First-principles data

Within r²SCAN with spin–orbit coupling, holes in K3V5O14 [No. 157] is found to have a S at carrier concentration 1e+18 cm⁻³ and T = 900 K of 840 uV/K, a S at carrier concentration 1e+19 cm⁻³ and T = 900 K of 642 uV/K, a S at carrier concentration 1e+20 cm⁻³ and T = 900 K of 443 uV/K and a S at carrier concentration 1e+21 cm⁻³ and T = 900 K of 243 uV/K. Within r²SCAN, GaNb3(PO4)6 [No. 146] is found to have a phonon free energy Fph(50 K) of 94 meV atom⁻¹, a phonon free energy Fph(100 K) of 93 meV atom⁻¹, a phonon free energy Fph(200 K) of 85 meV atom⁻¹, a phonon free energy Fph(298 K) of 72 meV atom⁻¹, a phonon free energy Fph(600 K) of 0.0 meV atom⁻¹ and a phonon free energy Fph(1000 K) of -147 meV atom⁻¹. CsSnSe3 [No. 2] was studied in r²SCAN+rVV10 and r²SCAN, where its electron Fröhlich parameter αe equals 1.76, its e⁻ polaron binding energy equals 31 meV, its electron-polaron mass m_pol equals 0.85 m₀, its hole–LO-phonon Fröhlich coupling αh equals 2.80, its polaron binding energy Ep (holes) equals 49 meV and its h⁺ polaron eff. mass equals 3.0 m₀. Within r²SCAN, Rb3PdF5 [No. 127] (remark: has imaginary modes) is found to have a most negative phonon frequency of -63 1/cm, a phonon cut-off frequency ν_max of 572 1/cm and a maximum longitudinal phonon frequency at the Gamma point of 572 1/cm. ErNi4As2 [No. 136] was studied in r²SCAN, where its temperature coefficient of resistance (TCR) at 300 K equals 0.36 % per K, its ρ(77 K) equals 5.8 micro-ohm cm, its lowest 8 nm nanowire resistivity among the three axes at 300 K equals 33 micro-ohm cm, its current-weighted MFP at 300 K equals 5.0 nm, its transport relaxation time τtr (Drude model, 300 K) equals 15 fs and its carrier thermal conductivity at 300 K according to the Wiedemann–Franz law equals 19 W/(m K). Within r²SCAN and r²SCAN+rVV10, Ga2S3 [No. 8] (remark: signs depend on the cell's orientation) is found to have an electro-optic tensor element r21 of -1.26 pm/V, an electro-optic tensor element r51 of -0.97 pm/V, an electro-optic tensor element r23 of -0.74 pm/V and an electro-optic tensor element r11 of -0.18 pm/V. Within r²SCAN+U and PBEsol+U, Ba2CrNbO6 [No. 194] is found to have a high-frequency dielectric constant ε∞ of 5.79, an ionic dielectric constant of 27.6, a refraction index of 2.41, a birefringence of 0.055, a normal-incidence reflectance below the band gap of 0.171 and a high-frequency polarizability α∞ of 19.8 Å³ per formula unit. Sr2SnO4 [No. 138] (T/K = 300) was studied in r²SCAN, where its wavenumber below which vibrational modes carry 50% of the heat current equals 72 1/cm and its wavenumber below which vibrational modes carry 90% of the heat current equals 354 1/cm. PtSc6O12 [No. 148] (T/K = 600) was studied in r²SCAN, where its intragrain lattice thermal conductivity along a for a grain size of 100 nm equals 2.1 W/(m K), its phonon thermal conductivity in the b direction inside one 100 nm grain equals 2.1 W/(m K) and its grain-interior phonon thermal conductivity parallel to c at 100 nm grain size equals 2.2 W/(m K). Within r²SCAN, the O 1s core level of TlAgTeO3 [No. 45] (reference: IrO2, in space group 136) is found to have a binding energy relative to the valence band maximum of 528.66 eV, a core-level shift of -1.34 eV, a core-level binding energy shift due to initial-state effects of -2.27 eV and a final-state part of the XPS binding energy shift of 0.93 eV. SrGaS3 [No. 2] was studied in r²SCAN, where its √⟨u_a²⟩ of Sr at 298 K equals 0.128 Å, its square root of the b-axis mean-square displacement of Sr at 298 K equals 0.118 Å, its rms displacement of Sr along c at 298 K equals 0.147 Å, its √⟨u_a²⟩ of Ga at 298 K equals 0.129 Å, its square root of the b-axis mean-square displacement of Ga at 298 K equals 0.103 Å and its rms displacement of Ga along c at 298 K equals 0.099 Å. Al(OH)3 [P212121] was studied in r²SCAN, where its mean vibrational wavenumber of the Al sublattice equals 415 1/cm, its mean vibrational wavenumber of the O sublattice equals 492 1/cm and its mean vibrational wavenumber of the H sublattice equals 1736 1/cm.